First-principles data

r2SCAN run on InGaZnO4 in a low-density amorphous state at 5.24 g/cm³, Ga atom (bonded to 4 O; 3.19 Å from the defect) at an O vacancy (charge +2; the missing O was bonded to 2 In and 1 Ga; nearest metals In at 2.4 Å, Ga at 2.5 Å, In at 2.6 Å, Ga at 3.2 Å and In at 3.4 Å) (remark: not checked against measurements; a learned potential made the glass; without the cell's charged background, about 0.2 eV higher per unit of positive charge; with the core hole its sign may differ) finished: initial-state contribution to the Ga 1s binding energy shift from the average over Ga atoms in the defect-free film = 0.45 eV, initial-state chemical shift of the Ga 1s XPS binding energy from the same atom's defect-free value = 0.53 eV